Computed values

Q: What does r2SCAN on r2SCAN+rVV10 geometries give for a Cl atom (bonded to Ti; one of 2 alike) of intact adsorbed TiCl4 on Mo(110), with half a layer of O in threefold hollows (2×1) (coverage 0.89 per nm²) (remark: partly dissociated, with a bond stretched by over 18%; at best metastable, as a reacted form is lower)?
A: The Cl Bader charge (ground state) is -0.51 e, the Cl Bader charge (core-hole state, incl. hole charge) is 0.04 e and the number of electrons gained by the adsorbate on core-hole formation from Bader analysis, which overestimates the charge transfer is 0.75.